Computed values

BaCaBiH in P4/nmm, No. 129 by r2SCAN shifted to the HSE06 gap + spin-orbit coupling → n(0) 2.84, electronic dielectric constant 8.04, refractive index at a wavelength of 589 nm 3.48, optical birefringence (λ → ∞) 0.149, birefringence at a wavelength of 589 nm 0.307, direct absorption onset at α = 1 μm⁻¹ 1.37 eV
CaSeO<sub>4</sub> in Cmcm, No. 63 by r2SCAN shifted to the HSE06 gap → n(0) 1.71, electronic dielectric constant 2.91, refractive index at a wavelength of 589 nm 1.73, optical birefringence (λ → ∞) 0.061, birefringence at a wavelength of 589 nm 0.064, Abbe value 57
RbSeS<sub>4</sub> in P-1, No. 2 by r2SCAN+rVV10 shifted to the HSE06 gap → n(0) 2.37, electronic dielectric constant 5.61, refractive index at a wavelength of 589 nm 2.76, optical birefringence (λ → ∞) 0.554, birefringence at a wavelength of 589 nm 0.959, direct absorption onset at α = 1 μm⁻¹ 1.92 eV
Cs<sub>3</sub>NaAg<sub>2</sub>P<sub>2</sub> in Pm, No. 6 by r2SCAN+rVV10 shifted to the HSE06 gap → n(0) 2.61, electronic dielectric constant 6.81, refractive index at a wavelength of 589 nm 3.34, optical birefringence (λ → ∞) 0.392, birefringence at a wavelength of 589 nm 0.974, direct absorption onset at α = 1 μm⁻¹ 1.68 eV
SrLaAuSe<sub>3</sub> in P2<sub>1</sub>/m, No. 11 by r2SCAN+rVV10 shifted to the HSE06 gap → n(0) 2.71, electronic dielectric constant 7.37, refractive index at a wavelength of 589 nm 2.91, optical birefringence (λ → ∞) 0.204, birefringence at a wavelength of 589 nm 0.277, direct absorption onset at α = 1 μm⁻¹ 0.99 eV
Rb<sub>3</sub>Ce<sub>2</sub>YSe<sub>6</sub> in C2/m, No. 12 by r2SCAN+rVV10 shifted to the HSE06 gap → n(0) 2.06, electronic dielectric constant 4.22, refractive index at a wavelength of 589 nm 2.12, optical birefringence (λ → ∞) 0.088, birefringence at a wavelength of 589 nm 0.103, Abbe value 24
C<sub>9</sub>H<sub>12</sub>INO<sub>3</sub> in P2<sub>1</sub>, No. 4 by r2SCAN+rVV10 shifted to the HSE06 gap → n(0) 1.76, electronic dielectric constant 3.09, refractive index at a wavelength of 589 nm 1.80, optical birefringence (λ → ∞) 0.055, birefringence at a wavelength of 589 nm 0.065, Abbe value 26
MgMnInCl<sub>5</sub> in C2/c, No. 15 by r2SCAN+U+rVV10 shifted to the HSE06 gap → n(0) 1.84, electronic dielectric constant 3.40, refractive index at a wavelength of 589 nm 1.89, optical birefringence (λ → ∞) 0.039, birefringence at a wavelength of 589 nm 0.040, Abbe value 25
Cs2Pd3S4 in P63/mmc by r2SCAN+rVV10 shifted to the HSE06 gap → n(0) 2.45, electronic dielectric constant 5.99, refractive index at a wavelength of 589 nm 2.73, optical birefringence (λ → ∞) 0.026, birefringence at a wavelength of 589 nm 0.105, direct absorption onset at α = 1 μm⁻¹ 2.54 eV
GdMoO<sub>4</sub>Br in P-1, No. 2 by r2SCAN shifted to the HSE06 gap → n(0) 2.03, electronic dielectric constant 4.12, refractive index at a wavelength of 589 nm 2.09, optical birefringence (λ → ∞) 0.144, birefringence at a wavelength of 589 nm 0.161, Abbe value 24
TiRuOsSi in F-43m by r2SCAN shifted to the HSE06 gap → n(0) 4.38, electronic dielectric constant 19.2, refractive index at a wavelength of 589 nm 5.17, direct absorption onset at α = 1 μm⁻¹ 1.91 eV, calculated onset–gap separation (E<sub>onset</sub> − E<sub>gap</sub>) 1.19 eV, direct absorption onset at α = 10 μm⁻¹ 2.51 eV
ScSnF<sub>7</sub> in P2<sub>1</sub>/c, No. 14 by r2SCAN shifted to the HSE06 gap → n(0) 1.50, electronic dielectric constant 2.26, refractive index at a wavelength of 589 nm 1.51, optical birefringence (λ → ∞) 0.012, birefringence at a wavelength of 589 nm 0.012, Abbe value 74